DFT results

optB88-vdW gives a (11-20) thin film of MgSc2Au4In (approximately 12 Å thick, {110} in cubic notation, with tin replacing the outermost indium) a density of states within about 0.2 eV of the Fermi level of 0.545 states/eV per atom. r2SCAN+SOC predicts that BaPtZn(11-20) surface [P-6m2, #187] (thickness t = 13.2 Å) (remark: doubtful) has a density of states within about 0.2 eV of the Fermi level of 0.359 states/eV per atom. HISS gives FeCo5Ga6(001) surface [Immm, #71] (thickness t = 12.0 Å) a density of states within about 0.2 eV of the Fermi level of 0.207 states/eV per atom. r2SCAN gives Ag3Sn4 [C2/m] a density of states within about 0.2 eV of the Fermi level of 0.364 states/eV per atom. PBEsol gives the (100) surface of ZrInTe [I4/mmm] (8.0 Å film) (remark: doubtful) a density of states within about 0.2 eV of the Fermi level of 0.774 states/eV per atom. HSE06 gives the (001) surface of ZrPtSi2 [Cmcm] (9.8 Å film) a density of states within about 0.2 eV of the Fermi level of 0.339 states/eV per atom. r2SCAN+SOC predicts that V8Au [I4/mmm, #139] has a density of states within about 0.2 eV of the Fermi level of 0.958 states/eV per atom. PBEsol gives Ti2TaNi(110) surface [P4/mmm, #123] (thickness t = 4.2 Å) a density of states within about 0.2 eV of the Fermi level of 1.660 states/eV per atom. PBEsol predicts that Sc5RhPd4 [P4/mmm, #123] (remark: doubtful: the k-mesh, or the interpolation on it, may be too coarse) has a density of states within about 0.2 eV of the Fermi level of 0.633 states/eV per atom. HSE06 gives TaSiP [P4/nmm, #129] a density of states within about 0.2 eV of the Fermi level of 0.179 states/eV per atom. r2SCAN predicts that IrPt4Ni5 [P4/mmm, #123] has a density of states within about 0.2 eV of the Fermi level of 1.100 states/eV per atom, a spin polarisation near the Fermi level of -43.75 % and a largest spin moment on one atom of 0.968 μB. r2SCAN gives the (11-20) surface of Ni2AgAl3 [P3m1] (8.3 Å film) a density of states within about 0.2 eV of the Fermi level of 0.614 states/eV per atom. HSE12s gives Au2GeBi2(100) surface [P-1, #2] (thickness t = 7.9 Å) a density of states within about 0.2 eV of the Fermi level of 0.309 states/eV per atom. HSE06 gives the (110) surface of NiAu4Cu5 [P4/mmm] (7.9 Å film) a density of states within about 0.2 eV of the Fermi level of 0.237 states/eV per atom. r2SCAN predicts that the (110) surface of PdAg8 [I4/mmm] (12.1 Å film) has a density of states within about 0.2 eV of the Fermi level of 0.229 states/eV per atom. LDA gives Ti6In2N(10-10) surface [P-3m1, #164] (thickness t = 15.3 Å) a density of states within about 0.2 eV of the Fermi level of 1.415 states/eV per atom.